Calculated properties

Calculations on a surface O atom (bonded to 3 Ru, and to Ti of the adsorbate; 0.4 Å above the adsorbate-free surface's top heavy atom) beside intact adsorbed TiBr4 on 0.25 ML O(hcp)/Ru(0001)-(2×2) (coverage 0.99 per nm²) with RPBE ΔSCF on r2SCAN+rVV10 geometries (remark: its lab check passed, but had no case like this; partly dissociated, with a bond stretched by over 18%; at best metastable, as a reacted form is lower; a bond of the surface opens) yield an O 1s BE (vs. EF, one-point calibration to experiment) of 530.45 eV.
Calculations on the gas-phase protolysis WOCl4 + CH3SH → WO(CH3S)Cl3 + HCl with transition-state theory with Eckart tunneling on PW6B95-D3(BJ)//ωB97X-D3(BJ) (remark: the same calculation in ωB97M-V missed its lab check on rates) yield a log10 rate constant (cm3 molecule-1 s-1, 100 °C, high-P limit) of -16.8, a log10 rate constant (cm3 molecule-1 s-1, 200 °C, high-P limit) of -16.3, a log10 rate constant (cm3 molecule-1 s-1, 300 °C, high-P limit) of -16.0 and a log10 rate constant (cm3 molecule-1 s-1, 400 °C, high-P limit) of -15.7.
Calculations on the wet-etch step in which aqueous HF2⁻ breaks the In-N bond of the InN cluster model In(OH)2(H2O)-NHIn(OH)2(H2O) (3 further explicit waters, etchant at 1 mol/L, a path on which the metal first binds the new group) with B3LYP-D4/C-PCM (remark: this method missed its lab check; the metal has fewer neighbors than in many solids, so may react far more easily than its film; the metal may hold too few waters; ωB97M-V's barriers on metals are below measured ones; forms with a further bridge, which can be much lower, were left out) yield a free energy difference at 25 °C between the two points that fix the ωB97M-V barrier (upper minus lower) of 69.1 kJ/mol.
Calculations on Ba-substituted polar orthorhombic Hf0.5Zr0.5O2 with Ba on 3.12% of cation sites and 1.56% of the O sites vacant to compensate it ((001) film at +1% biaxial strain, one quasi-random Zr16Hf15BaO63 cell, uniform polarization reversal through the tetragonal structure) with r2SCAN+rVV10 (remark: not checked against measurements; the tetragonal structure is distorted) yield a ΔEsw (switching barrier) of 58.2 meV per formula unit, an E_reversed − E_initial (dopants fixed in place) of 46.3 meV per formula unit and a Ps along c (ΔP/2) of 44.1 μC cm⁻².
Calculations on a C atom (in C16H41HfN4; bonded to 2 H, N and C; one of 8 alike) of reacted Hf(NEt2)4 (turned into C16H41HfN4 (with H from the slab, on O)) on dimerized Si(100) (2×1) fully covered by OH/H pairs, one per dimer, with the OH groups in line along one side of the row (coverage 0.42 per nm²) with PBEsol ΔSCF on r2SCAN+rVV10 geometries (remark: not checked against measurements; the surface is metastable, as it has a lower form; other products may be lower) yield a core-level C 1s binding-energy shift (relative to C bonded to 2 H, N and C in gaseous Hf(NEt2)4, a mean over 8 such atoms) of -0.71 eV.
With LAK on r2SCAN geometries, we obtain for an H atom (of a hydroxyl; nearest O at 0.979 and 2.02 Å; its O has Ga at 2.21 Å (which has 5 O), In at 2.22 Å (5 O), In at 2.32 Å (5 O)) at an O vacancy holding two H (charge +2; as one H on metal and a hydroxyl; the missing O was bonded to 3 In; nearest metals In at 2.1 Å, In at 2.1 Å, In at 2.2 Å, In at 3.0 Å and In at 3.5 Å) in amorphous In-Ga-Zn-O (In:Ga:Zn = 4:1:1) (remark: such values missed their lab check, which had only other elements; a learned potential made the glass; the structure isn't a minimum in HSE06) a C_Q (e²qQ/h) of ²H of 0.257 MHz and a quadrupolar asymmetry parameter ηQ of 0.07.
Calculations on NiAl (Pm-3m) (in tension along [221], other stresses relaxed) with RPBE (remark: past the first instability in r2SCAN) yield a true tensile stress at 25% strain of 18.8 GPa.
With r2SCAN+rVV10, we obtain for the reconstructed hydroxylated (0001) surface of hexagonal La2O3 with 5.0 of its OH groups per nm² replaced by bromine (1.20 nm² cell) (remark: a rebuilt layer, which a real surface needn't reach) an average Bader charge, before surface modification, on surface La atoms that receive 2 added Br of 2.15 e, a mean net atomic charge (Bader) after modification, surface La with 2 added Br neighbours of 2.10 e, an average initial length of the La–O back bonds left unbroken by the modification, for surface La atoms that bond to 2 added Br of 2.492 Å and an average backbond length to O after the modification for surface La bound to 2 of the added Br (intact backbonds only) of 2.543 Å.
Calculations on Ag on Hf's site in HfZrO4 (Pc) (polar orthorhombic phase, Hf and Zr in alternate (001) planes, charge 0, spin 1/2, about C1 symmetry, nucleus: O with 1 Ag at 2.06 Å, 2 Zr at 2.15 to 2.31 Å and 1 Hf at 2.19 Å, 2.64 Å from the atom with the most spin) with r2SCAN on HSE06 geometries yield an e²qQ/h for ¹⁷O of -5.01 MHz and a net spin within the atom's Voronoi cell of 0.015 electrons.
Calculations on solid Al(C13H25N2)(C4H9)2 (C13H25N2 has SMILES CC(=CC(C)=NC(C)(C)C)[N-]C(C)(C)C, C4H9 has SMILES [CH2-]C(C)C) (molecular crystal, space group P21/c, 4 formula units per primitive cell) with rev-vdW-DF2 yield an average Al-N bond distance of 1.961 Å, an average Al-C bond distance of 2.015 Å, a shortest intermolecular C···H distance of 2.61 Å, a minimum intermolecular H–H distance of 2.16 Å and a minimum intermolecular C–C distance of 3.49 Å.
Calculations on the gas-phase ligand exchange Al(CH3)2Cl + SiF4 → Al(CH3)ClF + SiF3CH3 with ωB97M-V//ωB97X-D3(BJ) yield an Eckart tunneling correction factor for the highest transition state at 100 °C of 1, an Eckart tunneling correction factor for the highest transition state at 200 °C of 1, an Eckart tunneling correction factor for the highest transition state at 300 °C of 1 and an Eckart tunneling correction factor for the highest transition state at 400 °C of 1.
Calculations on polar orthorhombic (Pca21) ZrO2 with Y on 6.25% of the cation sites and V on 6.25% of the cation sites (stress-free, one quasi-random Zr28Y2V2O64 cell) with r²SCAN (remark: not checked against measurements) yield a unit-cell dimension a of 5.334 Å, a b-axis lattice parameter of 5.079 Å and a c lattice parameter of 5.108 Å.